Compound, System, Theory, Remark, Result
substitutional N on an O site with added H near the amorphous Al2O3/amorphous In3GaZn2O8 interface, "z = 6.9 Å into amorphous In3GaZn2O8, with z = 0 at interface 1", HSE06, one site in one model; its depth differs with its charge; this method missed its lab check, "Fermi-contact term A_iso for N-14, atom of highest spin density, q = +5 51.5 MHz"
an N dangling bond (backed by two Si) with added H near the interface of SiO2 on Si3N4 (model 2), 1.6 Å into the amorphous Si3N4 from interface 2, HSE06, one site in one model; this method missed its lab check, "Fermi-contact term A_iso for N-14, atom of highest spin density, q = +1 27.9 MHz"
N replacing O near the interface of an amorphous HfO2 layer on amorphous SiO2, "d = 1.3 Å from interface 1 into a-HfO2, local coordination 3 × Hf", HSE06, one site in one model; this method missed its lab check, "Fermi-contact term A_iso for N-14, atom of highest spin density, q = +2 28.1 MHz"
"near-interface Ga vacancy, SiO2 on (1-100) GaN", "interface 2, 4.3 Å into GaN, 4×N coordination", HSE06, one site in one model; this method missed its lab check, "Fermi-contact term A_iso for N-14, atom of highest spin density, q = -1 18.6 MHz"
near-interface Ga vacancy in a pseudomorphic Al0.5Ga0.5N/GaN(0001) heterostructure, "interface 1: Ga-polar GaN(0001) against Al0.5Ga0.5N, site 6.2 Å into GaN with 4 N neighbours", HSE06, one site in one model; this method missed its lab check, "Fermi-contact term A_iso for N-14, atom of highest spin density, q = -2 38.3 MHz"
N replacing O near the interface of an amorphous HfO2 layer on amorphous In3GaZn2O8, "2.6 Å from interface 1 in a-In3GaZn2O8, coordinated by 3 In and 1 Zn", HSE06, one site in one model; this method missed its lab check, "Fermi-contact term A_iso for N-14, atom of highest spin density, q = 0 21.3 MHz"
N on O's site with added H near the interface of amorphous Al2O3 on amorphous InGaZnO4, 0.2 Å into the amorphous InGaZnO4 from interface 1, HSE06, one site in one model; the passivant doesn't stay bonded at the defect; this method missed its lab check, "Fermi-contact term A_iso for N-14, atom of highest spin density, q = +3 34.6 MHz"
"•N≡Al2Ga dangling bond with an added F, near the interface of Si3N4 on polar-face Al0.25Ga0.75N", "in the Al0.25Ga0.75N, 1.0 Å away from interface 2 with Si3N4, nitrogen face (000-1)", HSE06, one site in one model; the passivant doesn't stay bonded at the defect; the defect moves or rebonds away from this site; its depth differs with its charge; this method missed its lab check, "Fermi-contact term A_iso for N-14, atom of highest spin density, q = -1 25.9 MHz"
near-interface Ga vacancy in a pseudomorphic Al0.25Ga0.75N/GaN(0001) heterostructure, "interface 1: Ga-polar GaN(0001) against Al0.25Ga0.75N, site 1.0 Å into GaN with 4 N neighbours", HSE06, one site in one model; this method missed its lab check, "Fermi-contact term A_iso for N-14, atom of highest spin density, q = -2 38.2 MHz"
substitutional N on an O site with added F near the amorphous SiO2/amorphous InGaZnO4 interface, "z = 1.3 Å into amorphous InGaZnO4, with z = 0 at interface 1", HSE06, one site in one model; its depth differs with its charge; this method missed its lab check, "Fermi-contact term A_iso for N-14, atom of highest spin density, q = -1 34.2 MHz"
a Ga vacancy near the interface of SiO2 on the polar faces of Al0.25Ga0.75N, "0.8 Å into the Al0.25Ga0.75N from interface 1, the metal face, (0001), of Al0.25Ga0.75N against SiO2, at a site bonded to 3 N + 1 O", HSE06, one site in one model; the defect moves or rebonds away from this site; this method missed its lab check, "Fermi-contact term A_iso for N-14, atom of highest spin density, q = +4 34.1 MHz"
Ga vacancy with added 3 H near the interface of Al2SiO5 on GaN(0001), "in the GaN, 3.5 Å away from interface 1 with Al2SiO5, gallium face (0001)", HSE06, one site in one model; its depth differs with its charge; this method missed its lab check, "Fermi-contact term A_iso for N-14, atom of highest spin density, q = +5 25.2 MHz"